Calculated properties

V2Cl2FBr3, sheet / r2SCAN (remark: doubtful: the cell and its end members may not have kept one structure) / mixing enthalpy ΔH<sub>mix</sub> with respect to V<sub>2</sub>Cl<sub>3</sub>Br<sub>3</sub> and V<sub>2</sub>F<sub>3</sub>Br<sub>3</sub> in the same 2D structure: -40.88 meV atom⁻¹